First-principles data

Compound & Case & Functional & Remark & Result \\
\hline
amorphous silicon nitride with excess silicon and 13 at.% incorporated H (SiN:H, simulated as Si$_{52}$N$_{56}$H$_{16}$) & reaction Si-H + H2 → Si-H + H2 of one molecule with one Si-H bond, at one 1.46 Å bond picked as typical, with the attacked Si bonded to 1 H, 2 N and 1 Si, and the leaving H to 1 Si, at the transition state & r2SCAN+rVV10 & the glass is a bond-switching model; other bonds change too & imaginary wavenumber with the rest of the glass held still 790 cm-1; distance from the attacked Si to the leaving H 1.68 Å; distance from the attacked Si to the molecule's attacking H 1.70 Å; distance from the molecule's attacking H to the transferred H 1.32 Å; distance from the leaving H to the transferred H 0.90 Å \\
hydrogen-free diamond(100) (2×1) symmetric-dimer surface & N atom (in C8H23HfN4; bonded to 2 C and Hf; N-C 1.45 to 1.46 Å, N-Hf 2.07 Å; one of 2 alike) of reacted Hf(NMe2)4 (split into C8H23HfN4 (on C) and H (on C)), surface coverage 0.99 nm⁻² & PBEsol ΔSCF on r2SCAN+rVV10 geometries & its lab check passed, but had no case like this; other products may be lower & core-level N 1s binding energy (from the vacuum level of the adsorbate-free surface, calibrated to one measured line) 402.89 eV \\